Crystal  Space group  System  Method  Lowest ω_opt(Γ) (< 0 if imaginary) [cm-1]
BaSrHf₂O₆  No. 225  -  DFT-PBEsol  -131.4
InAlPSb  No. 25  +4.5% [010]/[100] shear strain  DFT-PBE  65.03
In₂GaP₃  No. 119  -  PET-OMAD-S (machine-learned potential)  63.00
Sc2Te3  -  sheet, +2% uniaxial strain along a shortest lattice vector  PET-MAD-S 1.6 (machine-learned potential)  44.77
tetragonal CuI  -  -2% [110] uniaxial strain  PBE+D3(BJ)  15.99
InBNP  P3m1  at 5 GPa  DFT-PBE  125.9
InAlSb₂  No. 156  -  DFT-PBEsol  36.04
α-SnO  -  biaxial ε_∥ = -2%, (001) plane  DFT (LDA)  118.9
TaW₄GeSi₉  No. 107  -  PET-OMAD-S (machine-learned potential)  65.26
Ca₂TiNbO₆  No. 123  -  SevenNet-l3i5 (machine-learned potential)  -92.94
HfSn2SiO8  Pm  -  MACE-MPA-0 (machine-learned potential)  -146.9
ZrSiO₄  No. 216  (110) plane strained biaxially by -1.5%, remaining dimensions unchanged  rigid-ion Morse (force field)  -89.25